DFT results

Hg substituting for Al in ZnGa8Al2 (Cmmm) (1 in 6) was studied in DFT (PBEsol) (remark: doubtful: it relaxed to a cell whose proportions differ from the given one's by over 8%), where its density of electronic states g(E) within roughly 0.4 eV on either side of the Fermi level equals 0.380 states/eV per atom.
Within r2SCAN meta-GGA, AgSn3Zr5 (P6_3/mcm) is found to have a density of electronic states g(E) within roughly 0.4 eV on either side of the Fermi level of 0.680 states/eV per atom.
Within r2SCAN meta-GGA, a neutral boron antisite on the palladium site in BMgPdRh2 (P4/mmm) (simulation box of 30 atoms) is found to have a density of electronic states g(E) within roughly 0.4 eV on either side of the Fermi level of 0.598 states/eV per atom.
A cobalt-for-palladium substitution (4-fold site) in palladium silicide (P31m) (substituted fraction x = 1/18) was studied in HSE06 hybrid DFT, where its density of electronic states g(E) within roughly 0.4 eV on either side of the Fermi level equals 0.217 states/eV per atom.
CoAgAl2 (I-4m2) was studied in SOGGA, where its density of electronic states g(E) within roughly 0.4 eV on either side of the Fermi level equals 0.490 states/eV per atom.
Within optPBE-vdW, Ag substituting for Mg in CaMgGa2 (P4/mmm) (1 in 8) is found to have a density of electronic states g(E) within roughly 0.4 eV on either side of the Fermi level of 0.345 states/eV per atom.
A neutral H interstitial in In6Ga (C2/m) (28-atom cell) was studied in MS-PBEl, where its density of electronic states g(E) within roughly 0.4 eV on either side of the Fermi level equals 0.417 states/eV per atom.
Within r2SCAN+D3(BJ)-ATM, Si substituting for C in Ti3AlC (Cmcm) (1 in 6) is found to have a density of electronic states g(E) within roughly 0.4 eV on either side of the Fermi level of 0.621 states/eV per atom.
As substituting for Ni in PdNiGe (P4/nmm) (1 in 8) was studied in HSE06 hybrid DFT, where its density of electronic states g(E) within roughly 0.4 eV on either side of the Fermi level equals 0.317 states/eV per atom.
Al8Pt7Ru (Pm-3m) was studied in v2-sregTM (remark: doubtful), where its density of electronic states g(E) within roughly 0.4 eV on either side of the Fermi level equals 0.397 states/eV per atom.
Within TM, L12 FeNi3 is found to have a density of electronic states g(E) within roughly 0.4 eV on either side of the Fermi level of 0.761 states/eV per atom, a near-EF spin polarization of -62.86 % and a max. atomic spin moment ms of 2.967 μB. When FeNi3 (Pm-3m) is measured, the ordered moment is 3.1 μB (single crystal, for Fe, 300 K, atomically ordered, neutron scattering).
Within HSE12s, GaPt2Si (P2_1/m) is found to have a density of electronic states g(E) within roughly 0.4 eV on either side of the Fermi level of 0.183 states/eV per atom.
Within r2SCAN meta-GGA, a neutral tin antisite on the gallium site (5-fold site) in Ga3Rh4SnSr2 (P-4m2) (simulation box of 30 atoms) is found to have a density of electronic states g(E) within roughly 0.4 eV on either side of the Fermi level of 0.432 states/eV per atom.
Within r2SCAN meta-GGA, CaInNSr2 (P4/mmm) is found to have a density of electronic states g(E) within roughly 0.4 eV on either side of the Fermi level of 0.778 states/eV per atom.
Within DFT (PBEsol), a neutral In-on-Ni antisite (site 2 of 2) in Ni6InSb (P-6m2) (24-atom cell) is found to have a density of electronic states g(E) within roughly 0.4 eV on either side of the Fermi level of 0.729 states/eV per atom.
A neutral Ru vacancy in RuRh2 (P-3m1) (27-atom cell) was studied in r2SCAN meta-GGA, where its density of electronic states g(E) within roughly 0.4 eV on either side of the Fermi level equals 1.126 states/eV per atom.
A lead-for-arsenic substitution (site 2 of 2) in As2Nb3P2Ta (C2) (substituted fraction x = 1/8) was studied in DFT (PBEsol), where its density of electronic states g(E) within roughly 0.4 eV on either side of the Fermi level equals 0.363 states/eV per atom.
Within v2-sregTM, AsPd2Se (P2_1/c) is found to have a density of electronic states g(E) within roughly 0.4 eV on either side of the Fermi level of 0.481 states/eV per atom.
A neutral copper antisite on the zinc site (next to 7 Cu and 1 Ni) in Cu2NiZn3 (P-3m1) (simulation box of 36 atoms) was studied in DFT (PBEsol), where its density of electronic states g(E) within roughly 0.4 eV on either side of the Fermi level equals 0.356 states/eV per atom.
Within DFT (PBEsol), Ag4Au3Pt (P-1) is found to have a density of electronic states g(E) within roughly 0.4 eV on either side of the Fermi level of 0.336 states/eV per atom.
Within AM05, a gallium-for-germanium substitution in Al3Ge2NiY3 (P31m) (substituted fraction x = 1/6) is found to have a density of electronic states g(E) within roughly 0.4 eV on either side of the Fermi level of 0.440 states/eV per atom.
Within OFR2, P3Y2Zr (I4/mmm) (remark: doubtful: the average over energy may be far from the value at the Fermi level itself, and can even change the other way) is found to have a density of electronic states g(E) within roughly 0.4 eV on either side of the Fermi level of 0.289 states/eV per atom.
A gold-for-titanium substitution in corundum-type titanium(III) oxide (R-3c) (x_Au = 6.25%) was studied in DFT (PBEsol) (remark: doubtful: the average over energy may be far from the value at the Fermi level itself, and can even change the other way), where its density of electronic states g(E) within roughly 0.4 eV on either side of the Fermi level equals 0.517 states/eV per atom.
Within r2SCAN+rVV10, Mo2Te8TiW (P1) is found to have a density of electronic states g(E) within roughly 0.4 eV on either side of the Fermi level of 0.445 states/eV per atom.